Simulation summary

Calculations on tetragonal BaMnIrP$_{2}$ in I$\bar{4}$m2, no. 119 with r2SCAN yield a barium 5p occupation number per atom of 6.0, a normalized first moment of the occupied Ba 5p projected density of states about E$_{F}$ of -13.92 eV, a manganese 3d occupation number per atom of 5.8, a normalized first moment of the occupied Mn 3d projected density of states about E$_{F}$ of -2.50 eV, an iridium 5d occupation number per atom of 8.1 and a normalized first moment of the occupied Ir 5d projected density of states about E$_{F}$ of -3.71 eV.